Computed values

According to rev-vdW-DF2 on r2SCAN+rVV10 geometries, one N2 molecule in densified vitreous SiO2 (remark: not checked against measurements; the glass is a bond-switching model) has a barrier to permeation (highest point of the easiest path through the glass, relative to the free gas, median over 5 cells) of 2.09 eV and a barrier to diffusion (highest point of the easiest path through the glass, relative to the lowest site, median over 5 cells) of 2.08 eV.